First-principles data

We ran MACE-MPA-0 (machine-learned potential) on V substituting for Mo (4-fold site) in MoRuCoSi3 (space group R3m) (1 in 6) and found that its energy of substitution is -0.78 eV. We ran SevenNet-0 (machine-learned potential) on the O_{F} defect in Sr5Pb3F (space group Fmmm) (1 out of 4) and found that its energy of substitution is 0.65 eV. We ran DFT-LDA on the Hg_{Al} defect in chalcopyrite AgAlTe2 (1 out of 8) (remark: doubtful: it includes the strain energy of another functional's geometry) and found that its energy of substitution is 1.26 eV. When the As_{O} defect (site 2 of 2) in β-BeH2O2 (1 out of 16) is calculated with DFT (PBEsol), the energy of substitution is 7.33 eV. We ran DFT (PBEsol) on the Si_{Sn} defect in AuSnSb2 (space group I-42d) (1 out of 8) and found that its energy of substitution is 0.38 eV. When the Sc_{Au} defect in bcc Au (1 out of 32) is calculated with HSE06 hybrid DFT (remark: doubtful), the energy of substitution is -2.50 eV. We ran optB88-vdW on Na substituting for K in Rb3KAg2Sb2 (space group Pm) (1 in 4) (remark: doubtful: it includes the strain energy of another functional's geometry) and found that its energy of substitution is 0.37 eV. We ran DFT (PBEsol) on the Re_{W} defect (site 3 of 3) in W5Al2C3 (space group R-3m) (1 out of 20) (remark: doubtful: the cells may differ in a second way, such as a distortion that only some of them made, so their differences needn't come from the stated change) and found that its energy of substitution is 0.19 eV. When the Pb_{Ga} defect in Ba2Mg6Ga3 (space group P31m) (1 out of 9) is calculated with SCAN (remark: doubtful: it includes the strain energy of another functional's geometry), the energy of substitution is -0.83 eV. When the In_{Ga} defect (site 4 of 6) in Ga2PSb (space group P1) (1 out of 12) is calculated with HSE06 hybrid DFT (remark: doubtful: it includes the strain energy of another functional's geometry), the energy of substitution is 0.34 eV. When the La_{Lu} defect in M-fergusonite LuNbO4 (1 out of 4) is calculated with DFT-LDA (remark: doubtful: it includes the strain energy of another functional's geometry), the energy of substitution is 0.40 eV. We ran AM05 on the Cu_{Mg} defect in Mg3RhPd2Ga3 (space group P-62m) (1 out of 9) (remark: doubtful: it includes the strain energy of another functional's geometry) and found that its energy of substitution is 0.84 eV.